transition-state theory on rev-vdW-DF2//r²SCAN+rVV10 (no better than guessing on published processes) predicts that the initial uptake of TaCl5 after the inhibitor (dimethylamino)trimethylsilane (100 Pa; a layer with a one-molecule gap in each cell wherever it stays) on bare W(110) versus amorphous Si3N4 with 4.3 NH2 and 4.3 NH per nm² (precursor at 10 Pa) (remark: this method missed its lab check on sticking probabilities; first steps on ideal surfaces, not a film's selectivity; one patch of a glass that a learned potential made; the slab has a lower form; this approach missed its lab check on selectivity; uptake on W(110) may be too high) has a log10 uptake rate on W(110) minus log10 uptake rate on Si3N4 at 250 °C of 0.0, a log10 uptake rate on W(110) minus log10 uptake rate on Si3N4 at 400 °C of 0.0 and a log10 uptake rate on W(110) minus log10 uptake rate on Si3N4 at 550 °C of 0.4.